Calculated properties

Mg-doped Σ7 (321)[-111] symmetric tilt grain boundary in fcc Ir (solute swapped for an Ir atom 3.5 Å from the plane of the boundary, one per 0.83 nm² of boundary area) was studied in DFT (r2SCAN) (remark: this method missed its lab check), where its segregation energy ΔE_seg from a bulk Ir substitutional site (negative if bound) equals -0.16 eV.